Calculated properties

| Compound | Space group | Case | Theory | Remark | γ_surf [J m⁻²] |
|---|---|---|---|---|---|
| Au2 Bi2 Ge1(110) surface | P-1 | 7.7 Å thick | PBEsol+D3(BJ) | doubtful: it includes the strain energy of another functional's geometry | 0.92 |
| intermetallic Ti2Sn(10-10) surface | P63/mmc | 16.3 Å thick | r²SCAN | - | 1.79 |
| BaSrCrO4 | P21/m | (010) surface, 11.5 Å film | SevenNet-l3i5 (machine-learned potential) | - | 0.41 |
| intermetallic TiVWMn(110) surface | F-43m | 8.5 Å thick | GGA-PBEsol | - | 2.87 |
| magnesium cadmium mercury telluride MgCdHgTe3 | Cm | (010) surface, 9.2 Å thick | MACE-MPA-0 (machine-learned potential) | - | 0.17 |
| IrAl3 | P42/mnm | (100) surface, 6.5 Å film | r²SCAN | - | 1.99 |
| Hf2RuSi2 | C2/m | (010) surface, 6.0 Å film | HISS | doubtful: it includes the strain energy of another functional's geometry | 2.82 |
| intermetallic ScHfCu(110) surface | I4mm | 6.7 Å thick | BLYP | doubtful: it includes the strain energy of another functional's geometry | 1.25 |
| intermetallic MnPt6Zn5(010) surface | Cmmm | 12.0 Å thick | HSE | not the ground state; doubtful: it includes the strain energy of another functional's geometry | 1.69 |
| scandium zirconium tantalum oxide ScZrTaO6 | P42nm | (100) surface, 7.2 Å thick | WC | doubtful: it includes the strain energy of another functional's geometry | 1.29 |
| intermetallic La3Pd2CuIn3(10-10) surface | P-62m | 6.6 Å thick | HSE | doubtful: it includes the strain energy of another functional's geometry | 1.10 |
| intermetallic MnPt3Cu(001) surface | Cmcm | 7.7 Å thick | r²SCAN+rVV10 | not the ground state; doubtful: it includes the strain energy of another functional's geometry | 2.36 |
| zirconium tungsten molybdenum nitride ZrWMoN2 | Cc | (010) surface, 10.4 Å thick | r²SCAN | - | 2.49 |
| hafnium copper germanide Hf2CuGe | P21/m | (010) surface, 11.2 Å thick | PET-OMat-S (machine-learned potential) | - | 1.84 |
| CsLiI2 | P4/nmm | (001) surface, 10.5 Å film | rev-vdW-DF2 | - | 0.13 |
| ZrIrCu | Cmcm | (100) surface, 8.4 Å film | r²SCAN+SOC | doubtful: it includes the strain energy of another functional's geometry | 2.15 |